{"formula": "La₃NiN", "sg": "Pnma, No. 62", "xc": "PBEsol", "E_f [eV per atom]": -0.69}
{"formula": "YAlC", "sg": "Cmcm, No. 63", "xc": "r2SCAN+rVV10", "E_f [eV per atom]": -0.53}
{"formula": "RbNa₂Nb₃O₉", "sg": "Amm2, No. 38", "xc": "r2SCAN+rVV10", "E_f [eV per atom]": -2.75}
{"formula": "La₆TlPb", "sg": "Fm3̄m, No. 225", "xc": "r2SCAN", "E_f [eV per atom]": -0.41}
{"formula": "La₂MgTiO₆", "sg": "P2₁/m, No. 11", "xc": "PBEsol", "E_f [eV per atom]": -3.33}
{"formula": "CdZrF₆", "sg": "R3̄, No. 148", "xc": "r2SCAN+rVV10", "E_f [eV per atom]": -3.45}
{"formula": "LiLu₂Al", "sg": "P4/mmm, No. 123", "xc": "r2SCAN", "E_f [eV per atom]": -0.16}
{"formula": "rock salt NdS", "xc": "r2SCAN", "E_f [eV per atom]": -2.32, "experimental value": "formation enthalpy -464 kJ/mol (298 K, solution calorimetry)"}
{"formula": "Sc2Fe2Ge2C", "sg": "C2/m", "xc": "r2SCAN", "E_f [eV per atom]": -0.53}
{"formula": "LaBiO₂Se", "sg": "I4mm, No. 107", "xc": "r2SCAN", "E_f [eV per atom]": -2.22}
{"formula": "PtTl", "sg": "P6/mmm", "xc": "r2SCAN+rVV10", "E_f [eV per atom]": -0.15}
{"formula": "VH₂BO₅", "sg": "P1̄, No. 2", "xc": "r2SCAN", "E_f [eV per atom]": -1.98}
{"formula": "Na₂Mo₃As₃", "sg": "P6̄m2, No. 187", "xc": "r2SCAN+rVV10", "E_f [eV per atom]": -0.35}
{"formula": "RbLa₂PaO₆", "sg": "P3̄m1, No. 164", "xc": "r2SCAN", "E_f [eV per atom]": -3.51}
{"formula": "LiHfS₂", "sg": "P3̄m1, No. 164", "xc": "r2SCAN+rVV10", "E_f [eV per atom]": -1.72}
{"formula": "LaTiNbO6", "sg": "Pna21", "xc": "r2SCAN", "E_f [eV per atom]": -3.40}
{"formula": "NaTlSb₂S₄", "sg": "C2, No. 5", "xc": "r2SCAN+rVV10", "E_f [eV per atom]": -0.57}
{"formula": "Pd3AuTl2Se", "sg": "P4/nmm", "xc": "r2SCAN+rVV10", "E_f [eV per atom]": -0.27}
{"formula": "Na2TiO3", "sg": "C2/m", "xc": "r2SCAN", "E_f [eV per atom]": -2.66, "experimental value": "Na2TiO3 (cubic, Fm-3m): formation enthalpy -1552.7 kJ/mol (298 K)"}
{"formula": "InGa2Al2Sb5", "sg": "R3m", "xc": "r2SCAN+rVV10", "E_f [eV per atom]": -0.20}
{"formula": "La3CdCl3", "sg": "Pm-3m", "xc": "r2SCAN+rVV10", "E_f [eV per atom]": -1.69}
{"formula": "LiZnP", "sg": "P6₃mc, No. 186", "xc": "r2SCAN", "E_f [eV per atom]": -0.61}
{"formula": "BiO(NO₃)", "sg": "Aem2, No. 39", "xc": "vdW-DF-cx", "E_f [eV per atom]": -0.78}
{"formula": "AgCuSe", "sg": "Cmcm, No. 63", "xc": "HSE06", "E_f [eV per atom]": -0.21}